First-principles data

r²SCAN+rVV10 predicts that Pm-3m YPt3(110) on P-43m Cu3TaTe4(110), fit 2 (remark: this method failed a lab check: work of separation) has a work per unit area to separate the interface into two free surfaces of 2.08 J/m2.
r²SCAN+rVV10 predicts that P63/mmc C(0001)/I41/amd SrCu2O2(101) (remark: this method failed a lab check: work of separation) has a work per unit area to separate the interface into two free surfaces of 0.413 J/m2.
r²SCAN+rVV10 gives P63/mmc Ti(10-11) on Fm-3m Al(100), fit 4 a work per unit area to separate the interface into two free surfaces of 3.91 J/m2, a shortest film–substrate distance of 2.71 Å and a contact potential difference V_CPD of -0.349 eV.
r²SCAN+rVV10 gives R-3m NaErS2(10-14) on I-42m Ag2ZnSnS4(001) a work per unit area to separate the interface into two free surfaces of 0.776 J/m2, a shortest film–substrate distance of 2.46 Å and an interface dipole barrier of -0.293 eV.
r²SCAN+rVV10 predicts that P31c Si3N4(10-10)/Pnma YScO3(100), fit 2 has a work per unit area to separate the interface into two free surfaces of 3.58 J/m2, a shortest film–substrate distance of 1.64 Å and an interface dipole barrier of 3.01 eV.
r²SCAN+rVV10 predicts that P-4m2 AlInP2(001) [zincblende (100)]/R-3 La4Ti3O12(10-14) has a work per unit area to separate the interface into two free surfaces of 1.20 J/m2, a shortest film–substrate distance of 2.18 Å and an interface dipole barrier of 1.65 eV.
r²SCAN+rVV10 predicts that P63/mmc Mg(0001)/P63/mmc Co(0001) has a work per unit area to separate the interface into two free surfaces of 2.59 J/m2, a shortest film–substrate distance of 2.53 Å and a contact potential difference V_CPD of -1.19 eV.
r²SCAN+rVV10 gives Im-3m Li(110)/Fm-3m Pt(110), fit 4 a work per unit area to separate the interface into two free surfaces of 3.81 J/m2, a shortest film–substrate distance of 2.42 Å and a contact potential difference V_CPD of -2.10 eV.